Task: estimate the r2SCAN+rVV10 result for I41/amd WB(001) on P6/mmm LaZn5(10-10).
Answer: W_sep 2.82 J m⁻², minimum atom–atom distance between film and substrate 2.31 Å and work function difference (film minus the substrate) 1.56 eV